Calculated properties

crystal & case & method & remark & surface energy (mean of both faces, relative to the crystal and free NH3 and H2O at 0 K) [J/m²] & energy relative to the bulk monoclinic (P21/c) phase and free NH3 and H2O at 0 K [meV per cation] & energy of the crystal that it was cut from relative to the bulk monoclinic (P21/c) phase [meV per cation] \\
\hline
a free-standing (001) film of 6 cation layers cut from polar orthorhombic (Pca21) HfO2 & polar axis c, with 1 × (O replaced by N on the positive face and H⁺ added on the negative face) per 26 Å² cell & LDA on r2SCAN+rVV10 geometries & not checked against measurements & 2.55 & 743.6 & 48.6 \\